Relaxed structures from a DFT study of perovskite BaZrO3 with 1 Zn for Zr and 2 La for Ba in 8 formula units; lowest arrangement found, stress-free

They can include metastable forms, forms that only their symmetry keeps from distorting, and reference structures, such as a clean host or a free molecule. Many lattices were held, and may come from another functional. Learned potentials proposed many of the starting structures, and made any amorphous part.

A crystal, started in the perovskite structure (6 Ba, 2 La, 24 O, 1 Zn and 7 Zr atoms), loosely relaxed in PBEsol with the lattice free:
40
Lattice="8.3364 -0.0093 0.0037 -0.0093 8.2654 -0.0012 0.0038 -0.0012 8.2357" pbc="T T T"
O 6.257 2.245 0.009
O 6.382 8.246 1.647
O 2.107 4.114 1.725
O 4.182 6.15 1.781
O 0.034 1.919 1.938
Zr 2.101 2.053 2.032
Zr 6.273 2.066 2.043
Zr 2.094 6.228 2.04
Zr 6.261 6.217 2.038
O 4.19 1.981 2.136
O 6.314 4.13 2.311
O 0.007 6.203 2.296
O 2.306 8.254 2.507
Ba 8.31 0.051 4.14
O 6.18 1.658 4.062
O 2.019 2.337 4.096
Ba 0.025 4.123 4.149
Ba 4.228 4.098 4.148
O 2.257 5.882 4.107
O 5.899 6.642 4.085
La 4.207 0.21 4.209
O 2.252 8.253 5.732
O 6.298 4.166 5.903
O 0.012 6.251 5.945
O 4.152 1.952 6.018
Zn 6.261 2.083 6.142
Zr 6.252 6.195 6.14
Zr 2.101 2.067 6.173
Zr 2.086 6.23 6.167
O 0.06 1.889 6.3
O 4.165 6.204 6.373
O 2.101 4.133 6.464
O 6.356 8.221 6.509
La 8.12 0.187 8.081
Ba 4.23 0.036 8.177
O 2.068 1.638 8.225
Ba 4.302 4.079 8.158
Ba 8.301 4.089 8.169
O 6.474 5.984 8.219
O 1.737 6.671 8.219

A crystal, started in the perovskite structure (6 Ba, 2 La, 24 O, 1 Zn and 7 Zr atoms), loosely relaxed in PBEsol with the lattice free:
40
Lattice="8.2785 -0.0086 0.0042 -0.0085 8.2784 0.01 0.0042 0.01 8.2768" pbc="T T T"
O 1.699 8.236 1.643
O 8.276 2.174 1.848
O 4.15 6.364 1.818
O 6.526 8.239 1.892
Zr 2.056 2.009 2.028
Zr 6.181 2.034 2.043
Zr 2.047 6.209 2.036
Zr 6.228 6.202 2.037
O 6.011 4.111 2.073
O 4.121 1.61 2.295
O 2.245 4.087 2.282
O 0.003 5.943 2.382
O 1.942 1.741 4.107
O 6.276 1.887 4.082
O 5.894 6.447 4.097
O 2.408 6.652 4.11
Ba 8.226 8.231 4.139
La 4.281 0.077 4.241
Ba 8.219 3.932 4.178
Ba 4.196 4.073 4.166
O 4.082 1.685 5.925
O 2.185 4.111 5.941
O 0.013 6.035 5.852
O 6.07 4.147 6.136
Zr 2.056 2.031 6.193
Zn 6.18 2.065 6.178
Zr 2.046 6.215 6.184
Zr 6.225 6.183 6.174
O 4.133 6.382 6.34
O 6.416 8.225 6.299
O 0.031 2.091 6.441
O 1.764 8.239 6.576
La 8.027 0.226 8.107
Ba 4.144 0.066 8.201
Ba 8.213 4.087 8.203
Ba 4.171 4.174 8.203
O 1.925 5.901 8.242
O 6.55 6.239 8.248
O 6.084 2.008 8.278
O 2.34 2.277 8.258

A crystal, started in the perovskite structure (6 Ba, 2 La, 24 O, 1 Zn and 7 Zr atoms), relaxed in PBEsol with the lattice free:
40
Lattice="8.2958 0.007 0.0027 0.007 8.259 0.0021 0.0027 0.0021 8.2876" pbc="T T T"
O 2.152 1.786 0.009
O 6.188 5.891 0.04
O 6.245 2.338 0.064
O 1.721 4.106 1.631
O 0.006 1.792 1.923
O 8.3 6.477 1.903
O 6.003 8.234 2.01
Zr 2.03 2.06 2.08
Zr 6.22 2.057 2.102
Zr 2.033 6.149 2.077
Zr 6.239 6.148 2.109
O 4.135 2.306 2.198
O 6.711 4.115 2.243
O 4.158 5.893 2.227
O 2.29 8.243 2.37
Ba 8.252 0.013 4.107
O 6.46 2.063 4.135
O 1.793 2.412 4.146
Ba 4.246 0.039 4.204
O 1.795 5.8 4.151
O 6.487 6.183 4.171
Ba 4.147 4.059 4.296
La 8.06 3.988 4.429
O 6.152 4.133 6.045
O 1.836 8.228 5.968
O 4.099 1.891 6.112
O 4.142 6.315 6.079
Zr 2.074 2.042 6.23
Zr 2.049 6.148 6.232
Zn 6.183 2.028 6.254
Zr 6.211 6.182 6.257
O 6.403 8.207 6.339
O 0.038 2.464 6.399
O 8.301 5.784 6.447
O 2.273 4.113 6.475
Ba 4.184 0.038 8.24
Ba 8.274 0.029 8.229
La 8.097 4.001 8.255
Ba 4.139 4.06 8.282
O 2.223 6.456 8.286

A crystal, started in the perovskite structure (6 Ba, 2 La, 24 O, 1 Zn and 7 Zr atoms), relaxed in r2SCAN+rVV10 with the lattice free:
40
Lattice="8.3242 0.0072 0.0073 0.0072 8.2902 0 0.0073 0 8.3124" pbc="T T T"
O 2.12 1.806 0.012
O 6.203 5.946 0.038
O 2.221 6.466 0.004
O 6.299 2.322 0.06
O 1.732 4.12 1.665
O 8.329 6.48 1.926
O 0.008 1.817 1.976
O 6.042 8.265 2.021
Zr 2.042 2.064 2.087
Zr 6.247 2.062 2.105
Zr 2.043 6.172 2.084
Zr 6.263 6.175 2.11
O 4.153 2.296 2.174
O 6.706 4.132 2.237
O 4.173 5.933 2.232
O 2.288 8.273 2.371
Ba 8.276 0.016 4.148
O 6.443 2.082 4.148
Ba 4.264 0.042 4.226
O 1.844 2.417 4.161
O 1.808 5.818 4.169
O 6.493 6.195 4.182
Ba 4.188 4.07 4.297
La 8.11 4 4.408
O 1.889 8.257 5.993
O 6.222 4.148 6.091
O 4.157 6.294 6.105
O 4.119 1.941 6.164
Zr 2.086 2.047 6.25
Zn 6.215 2.037 6.27
Zr 2.062 6.17 6.253
Zr 6.237 6.204 6.273
O 6.394 8.238 6.341
O 0.034 2.416 6.373
O 2.207 4.126 6.532
O 8.331 5.865 6.464
La 8.157 4.006 8.248
Ba 4.203 0.037 8.274
Ba 8.291 0.026 8.261
Ba 4.168 4.072 8.293

A crystal, started in the perovskite structure (6 Ba, 2 La, 24 O, 1 Zn and 7 Zr atoms), relaxed in LDA with the lattice free:
40
Lattice="8.2286 0.0067 0.0084 0.0067 8.1897 0 0.0084 0 8.2198" pbc="T T T"
O 2.118 1.752 0.012
O 6.122 5.853 0.042
O 6.207 2.302 0.058
O 1.697 4.069 1.606
O 0.008 1.754 1.932
O 8.234 6.437 1.883
O 5.945 8.163 2.002
Zr 2.018 2.041 2.065
Zr 6.174 2.042 2.085
Zr 2.021 6.098 2.062
Zr 6.19 6.097 2.092
O 4.104 2.297 2.167
O 6.682 4.079 2.213
O 4.125 5.827 2.226
O 2.287 8.171 2.372
Ba 8.181 0.018 4.081
O 6.385 2.053 4.11
O 1.799 2.41 4.115
O 1.755 5.72 4.12
O 6.457 6.113 4.14
Ba 4.226 0.049 4.181
Ba 4.125 4.017 4.268
La 8.01 3.962 4.38
O 1.836 8.156 5.9
O 6.117 4.093 6.016
O 4.108 6.246 6.011
O 4.076 1.892 6.083
Zr 2.057 2.02 6.179
Zn 6.142 2.014 6.204
Zr 2.035 6.098 6.18
Zr 6.163 6.13 6.207
O 0.032 2.418 6.327
O 6.34 8.147 6.274
O 8.233 5.754 6.416
O 2.223 4.075 6.462
Ba 4.165 0.044 8.176
Ba 8.204 0.031 8.16
Ba 4.116 4.02 8.21
La 8.05 3.97 8.174
O 2.224 6.414 8.221
